Computed values

triclinic Sn3In2Si2 in P1, No. 1 was studied in the learned potential PET-MAD, at its own relaxed structure and not DFT's, where its V_0 (MLIP-relaxed structure) equals 28.88 Å^3/atom, its MLIP formation energy (MLIP-relaxed structures) equals 0.059 eV atom⁻¹ and its formation energy with respect to competing phases, with relaxations and energies from the same ML interatomic potential equals 59 meV/atom.